non-crystalline In-Ga oxide of metal composition In:Ga = 1:5, O atom (of a hydroxyl; neighbours Ga at 1.83 Å (which has 4 O), Ga at 2.16 Å (4 O); H at 0.976 Å; 0.98 Å from the defect) at an O vacancy holding two H (charge +2; as one H on metal and a hydroxyl; the missing O was bonded to 3 Ga; nearest metals Ga at 2.0 Å, Ga at 2.2 Å, Ga at 2.6 Å, Ga at 3.2 Å and Ga at 3.4 Å) / HSE06 on r2SCAN geometries (remark: such values missed their lab check; a learned potential made the glass; the sign means little, as η is near 1) / ¹⁷O quadrupolar coupling constant C_Q: 7.05 MHz / η (EFG): 0.78